First-principles data

Ni6Ge2Si [P-62m]; GGA-PBEsol; min. optical phonon freq. at Γ (imag. as negative): 115.6 cm^-1
Ca2V2O7 [C2/m]; r²SCAN; Hill-averaged shear modulus GH: 31.81 GPa; Hill-averaged Young's modulus: 84.17 GPa; ν (Hill average): 0.323; longitudinal wave velocity of the polycrystalline aggregate: 6.348 km/s; isotropic aggregate VS: 3.246 km/s; Debye temperature from elastic constants: 441.9 K